First-principles data

Task: estimate the DD-PBE0 on HSE06 geometries result for Zn on Si's site next to interstitial Co in diamond cubic Si in Fd-3m (charge -1, spin 1, about C3v symmetry, nucleus: Co with 1 Zn at 2.40 Å and 9 Si at 2.48 to 2.78 Å, part of the defect and with the most spin) (remark: transition-metal guests' couplings missed their lab check; the orbital term is left out, and may be large).
Answer: isotropic HFC a_iso for cobalt-59 -116 MHz and ⁵⁹Co anisotropic HFCC T (A_∥ = a_iso + 2T) 15.7 MHz

Task: estimate the DD-PBE0 on HSE06 geometries result for interstitial Co in alpha-Al2O3 in R-3c (charge +2, spin 3/2, about Ci symmetry, nucleus: Co with 6 O at 1.98 to 1.99 Å and 2 Al at 2.25 Å, part of the defect and with the most spin) (remark: transition-metal guests' couplings missed their lab check; the orbital term is left out, and may be large).
Answer: isotropic HFC a_iso for cobalt-59 -175 MHz and ⁵⁹Co anisotropic HFCC T (A_∥ = a_iso + 2T) -43.5 MHz